Q: What does r2SCAN+rVV10 give for the (101) surface of Cr2CoB2 in P4/mbm (7.8 Å film)?
A: The workfunction is 4.18 eV.

Q: What does GGA-PBEsol give for the (10-10) face of hexagonal YbCdSn in P-62m (6.5 Å slab)?
A: The workfunction is 3.46 eV.

Task: estimate the HSE06 hybrid DFT result for the (100) face of tetragonal LaGaAl₃ in I4mm (8.5 Å slab).
Answer: workfunction 3.81 eV

Task: estimate the r2SCAN meta-GGA result for the (100) face of tetragonal Ag₈Ge in I4/mmm (4.3 Å slab).
Answer: workfunction 4.07 eV